DFT (PBEsol) predicts that ordered W₀.₅Mo₀.₅O₃ in P2₁ (uniaxially strained by +3% along [100]) (remark: doubtful) has a hole mass (harmonic mean over directions) of 2.897 m_e.
DFT (PBEsol) predicts that Pb₃STe₂ in Cmcm (remark: doubtful: the gap is so narrow that the bands may be inverted) has a hole mass (harmonic mean over directions) of 0.129 m_e.
DFT (PBEsol) gives Sr2HfTiO6 in P4/mmm (at 5 GPa) (remark: doubtful) a hole mass (harmonic mean over directions) of 1.241 m_e.
DFT (PBEsol) gives AlBGaN₃ in P3m1 a hole mass (harmonic mean over directions) of 0.646 m_e.
r²SCAN+D3(BJ) gives Al₆N₈SnZn in Pm (uniaxially strained by -4.5% along [010]) a hole mass (harmonic mean over directions) of 0.723 m_e.
r2SCAN meta-GGA gives ordered Sc₀.₅Al₀.₅N in P4/mmm (+3% biaxial strain in (100), no Poisson relaxation) a hole mass (harmonic mean over directions) of 0.323 m_e, an energy relative to the unstrained cell of 30.71 meV/atom and a mean in-plane stress, positive in tension of 15.62 GPa.
r2SCAN meta-GGA predicts that InN₃ScY in I4mm (biaxially strained by +1% in the (100) plane) has a hole mass (harmonic mean over directions) of 0.404 m_e, an energy relative to the unstrained cell of 3.070 meV/atom and a mean in-plane stress, positive in tension of 3.723 GPa.
DFT (PBEsol) predicts that LiCuIn2Se4 in I-4 (-1.5% biaxial strain in the (001) plane, other dimensions held) has a hole mass (harmonic mean over directions) of 0.213 m_e, an energy relative to the unstrained cell of 4.086 meV/atom and a mean in-plane stress, positive in tension of -1.592 GPa.
DFT-LDA gives ordered SnS₁.₂₅Se₀.₇₅ in R3m (uniaxially strained by -1.5% along [1-100]) (remark: doubtful: the gap is so narrow that the bands may be inverted) a hole mass (harmonic mean over directions) of 0.652 m_e.
DFT-LDA predicts that CdH2O2 in P-3m1 has a hole mass (harmonic mean over directions) of 1.037 m_e.
DFT-LDA gives ordered Ge₀.₅Si₀.₅O₂ in I-4m2 a hole mass (harmonic mean over directions) of 2.488 m_e.
DFT (PBE) gives rock-salt CaS in Fm-3m (-0.75% biaxial strain in the (001) plane) a hole mass (harmonic mean over directions) of 0.500 m_e, an energy relative to the unstrained cell of 1.267 meV/atom and a mean in-plane stress, positive in tension of -1.094 GPa.
PBE+D3(BJ) predicts that Hf₃S₅Se₃Zr in Cm (biaxially strained by -0.5% in the (100) plane) has a hole mass (harmonic mean over directions) of 0.256 m_e, an energy relative to the unstrained cell of 0.521 meV/atom and a mean in-plane stress, positive in tension of -0.760 GPa.
DFT (PBEsol) predicts that C₄Cs₄CuRh in P-3m1 has a hole mass (harmonic mean over directions) of 0.736 m_e.
GLLB-SC gives W3MoS2Se6 in P3m1 (-0.8% biaxial strain in the (0001) plane) (remark: doubtful) a hole mass (harmonic mean over directions) of 1.237 m_e.
DFT (PBEsol) gives Ge3N4 in P31c (+2.4% uniaxial strain along [0001]) (remark: doubtful) a hole mass (harmonic mean over directions) of 1.464 m_e.